Simulation summary

At the HSE06+SOC level, the InAlAs (In content 43.75%)/In0.3125Al0.125Ga0.5625Sb heterojunction, coherently strained to (110)-oriented AlAs0.25Sb0.75 shows a conduction band offset ΔEc (positive if lower in In0.4375Al0.5625As) of 0.424 eV, a valence band offset ΔEv (positive if lower in In0.3125Al0.125Ga0.5625Sb) of -0.967 eV, a calculated band gap Eg of In0.4375Al0.5625As of 1.01 eV and a calculated band gap Eg of In0.3125Al0.125Ga0.5625Sb of 0.471 eV.
At the r2SCAN+rVV10 level, rock-salt MgO(100) with a bcc K(110) overlayer, lattice match 2 (remark: this method failed a lab check: work of separation) shows a work of separation (WoS) of 0.201 J/m².
At the r2SCAN+rVV10 level, hexagonal Hf2S(0001) with a cubic Ca(111) overlayer, lattice match 2 shows a work of separation (WoS) of 2.87 J/m², a closest atomic contact across the interface of 2.60 angstrom and a work function difference (Ca minus Hf2S) of -2.86 eV.
At the r2SCAN level, ScZrCo2 in Fm-3m shows a maximum on-site magnetic moment of 1.31 μB, a spontaneous magnetization of 0.22 T, a magnitude of the spin polarisation P at the Fermi energy of 50 % and a magnetic energy difference ΔE = E_other − EFM (lowest-energy other order) of 75 meV per magnetic atom.
According to r2SCAN+rVV10, rhombohedral InBO3(10-11) with a hexagonal AlN(11-20) overlayer, lattice match 2 has a work of separation (WoS) of 2.06 J/m², a closest atomic contact across the interface of 1.59 angstrom and an interface dipole Δ of 0.0543 eV.
According to r2SCAN+rVV10, La2CBr in R-3m has a density of 6.22 g/cm3, an energy relative to the most stable decomposition products of -37 meV atom⁻¹, an E_coh of 5.53 eV atom⁻¹ and an electronic density of states at the Fermi level N(EF) of 0.42 per eV per atom.
At the r2SCAN+rVV10 with HSE06 band edges level, monoclinic CaGa4O7(20-1) covered by hexagonal BeO(10-10), lattice match 2 shows a valence band offset ΔEv (positive if lower in CaGa4O7) of -0.845 eV and a conduction band offset ΔEc (positive if lower in CaGa4O7) of 4.27 eV.
At the r2SCAN+rVV10 with HSE06 band edges level, rock-salt MgO(100) covered by orthorhombic Sr2Ta2O7(010) shows a valence band offset ΔEv (positive if lower in MgO) of -1.52 eV and a conduction band offset ΔEc (positive if lower in MgO) of -3.86 eV.
At the HSE06+SOC level, the Hg0.6875Zn0.3125Se0.125Te0.875/HgMgTe (Hg content 56.25%) heterojunction, coherently strained to (001)-oriented CdTe shows a conduction band offset ΔEc (positive if lower in Hg0.6875Zn0.3125Se0.125Te0.875) of 0.538 eV, a valence band offset ΔEv (positive if lower in Hg0.5625Mg0.4375Te) of 0.361 eV, a calculated band gap Eg of Hg0.6875Zn0.3125Se0.125Te0.875 of 0.0683 eV and a calculated band gap Eg of Hg0.5625Mg0.4375Te of 0.968 eV.
At the r2SCAN+rVV10 level, Ru(0001) on SnO2-terminated BaSnO3(001) (remark: this method failed a lab check: a work of adhesion's change between two substrates) shows an interfacial cleavage energy of 2.03 J/m², a work of adhesion (lesser of the work of separation and twice the metal surface energy) of 2.03 J/m² and a Young–Dupré contact angle of 112 °.
At the r2SCAN level, HfRuRh2In2 in P3m1 shows a total magnetic moment per atom of 0.00 Bohr magnetons per atom.
According to r2SCAN, a (001)-oriented Tc4N surface in C2/m has a γ_surf of 1.93 J/m².